Calculated properties

Mo (space group No. 229), tantalum atoms randomly occupying molybdenum lattice sites, 25.0 per 100 lattice sites, atoms at rest, averaged over directions; PBEsol + Kubo-Greenwood (remark: the extrapolation to zero broadening is over 20% unsure; spin-orbit coupling, which is left out, would probably raise it); residual (zero-temperature) resistivity: 6.4 micro-ohm cm; residual electrical resistivity normalized by defect concentration: 0.26 μΩ cm per % of sites
SiCl₄ on the Si-terminated (110) surface of Mo₃Si precovered with 8.9 C/nm², 1.35 nm² cell; RPBE//rev-vdW-DF2 (remark: the same calculation in rev-vdW-DF2 missed its lab check on clean surfaces; the surface itself rearranges; may include a further rebuilding of the surface); adsorbate binding energy (negative = attractive): 0.27 eV; weakening of adsorption relative to the clean surface (positive if weaker): -0.03 eV
α-quartz SiO₂(0001), fully dehydroxylated, Si–O–Si bridged, etch step (*O)2SiF2 + HF(g) + H2O(g) → (*O)SiF3 + *OH + H2O(g) (HF breaking the Si-O back bond, with H2O as the proton's relay; once the site has reacted with 2 HF), 1.44 nm² cell; transition-state theory on HSE06-D3(BJ)//r²SCAN+rVV10 with a ωB97M-V cluster correction (remark: r2SCAN+rVV10 missed its lab check on barriers; the products lie above the transition state); log base 10 of the per-second reaction rate constant of the adsorbed species at 25 °C: 3.8; log base 10 of the per-second reaction rate constant of the adsorbed species at 250 °C: 6.4; log base 10 of the per-second reaction rate constant of the adsorbed species at 600 °C: 7.8
bare RuAl(110), C atom (in C8H12Pt; bonded to H and 2 C, and to Ru of the surface; C-C 1.46 to 1.47 Å, C-surface Ru 2.33 Å) of reacted Pt(MeCp)Me3 (split into C8H12Pt (on Al and Ru), CH3 (on Al and Ru) and H (on Ru)), coverage 1.00 per nm²; PBEsol ΔSCF on r²SCAN+rVV10 geometries (remark: not checked against measurements; other products may be lower); core-level C 1s binding-energy shift (relative to C bonded to H, 2 C and Pt in gaseous Pt(MeCp)Me3, a mean over 2 such atoms, after adding the adsorbate-free surface's work function): -1.70 eV
alpha-phase Al₂O₃ with a clean exposed (0001) plane, ordered monolayer of the thiol C18H38S (R-SH → RS* + H*, R = octadecyl, H* on a surface anion), 5.11 molecules per nm², 1 per cell; BEEF-vdW on rev-vdW-DF2 geometries (remark: this kind of calculation missed its lab check; such changes were mostly too negative); vacuum level shift ΔE_vac on coating, excluding band bending: 0.79 eV
amorphous Ru48Al12O40, melt-quenched; PBEsol (remark: its elements have begun to separate, so it may depend on the cell's size; a learned potential made the glass); minimum Al–Al pair distance r_min: 2.56 Å; separation of the closest Al–O pair: 1.70 Å; separation of the closest Al–Ru pair: 2.83 Å; minimum O–O pair distance r_min: 2.31 Å; separation of the closest O–Ru pair: 1.81 Å; minimum Ru–Ru pair distance r_min: 2.30 Å
F/a-HfO₂ at 6.7 F atoms nm⁻², surface Hf atom (bonded to 3 O and 4 F, and to N of the adsorbate; 2.6 Å below the adsorbate-free surface's top heavy atom) beside intact adsorbed Hf(NMe2)4, coverage 0.84 per nm²; r²SCAN on r²SCAN+rVV10 geometries (remark: one small patch, and a learned potential made the glass; the surface is metastable, as it has a lower form); ground-state partial charge on Hf from Bader analysis: 2.69 e; Bader charge on Hf in the core-hole state, including the charge of the hole: 2.81 e
transfer of one iodine atom from CH₃CH₂I* to the surface, leaving C₂H₅*, on Rh(111) initially covered with 1.9 EtCp groups/nm², 1.57 nm² cell; r²SCAN+rVV10//rev-vdW-DF2 (remark: the same calculation in rev-vdW-DF2 missed its lab check on clean surfaces' barriers; the slab's lower magnetic state isn't used; the clean surface's cell may differ in width); ETS(covered) − ETS(clean), both relative to the gas phase: 0.30 eV
gaseous Mo(NtBu)2Me2, name: bis(tert-butylimido)dimethylmolybdenum; G0W0@ωB97X-D3(BJ)//ωB97X-D3(BJ) (remark: not checked against measurements); binding energy of occupied level 7, counted from the highest, with levels of like energy grouped: 12.2 eV; binding energy of occupied level 8, counted from the highest, with levels of like energy grouped: 12.5 eV; binding energy of occupied level 9, counted from the highest, with levels of like energy grouped: 12.8 eV; binding energy of occupied level 10, counted from the highest, with levels of like energy grouped: 13.1 eV; binding energy of occupied level 11, counted from the highest, with levels of like energy grouped: 13.6 eV; binding energy of occupied level 12, counted from the highest, with levels of like energy grouped: 13.8 eV
gas-phase dissociation HfCl₃(hmds) → HfCl₃ + hmds, hmds: bis(trimethylsilyl)amido; B2GP-PLYP-D3(BJ)//ωB97X-D3(BJ) (remark: not checked against measurements); bond dissociation energy at 0 K: 5.30 eV
SiMe4 adsorbed on GaN(0001), with NH2 on three in four of the top Ga atoms and NH3 on the rest, coverage 0.95 per nm², intact; r²SCAN+rVV10 (remark: the slab has an unscreened polarization field); minimum nonbonded H(ads)···N(surf) distance: 2.64 Å
AlN(0001) with every top Al capped, three quarters by NH₂ and one quarter by NH₃, recoil ejection of Al(NH3) from the surface, kick along the outward normal to the group Al(NH3) as a whole, which has 3 Al-N bonds to the surface and whose Al lies 2.54 Å below the highest atom, 1.00 nm² cell at 0 K, one trajectory after a recoil of 23.66 eV, the departing fragment being the kicked atoms with any ligands that hung on them, less any that have broken away; r²SCAN molecular dynamics; greatest force pulling the departing fragment back: 6.89 eV/Å; height of the departing fragment above its starting position at the greatest restoring force: 1.04 Å